Simulation summary

Ge₂CO₂ (space group I4̄m2), nanosheet, 3-layer stack
functional: PBE+D3(BJ)
ionization potential: 7.51 eV

Fe₂CoO₄ (space group Fd3̄m)
functional: GGA-PBEsol
density of states within about 0.4 eV of the Fermi level: 0.809 states/eV per atom
spin polarisation near the Fermi level: -91.66 %
largest spin moment on one atom: 2.193 μB

ordered W₀.₆Mo₀.₄ (space group C2/m)
functional: GGA-PBE
density of states within about 0.2 eV of the Fermi level: 0.515 states/eV per atom

ordered Cd₀.₂₅Mg₀.₅Zn₀.₂₅O (space group Amm2)
functional: GGA-PBEsol
bulk modulus: 112 GPa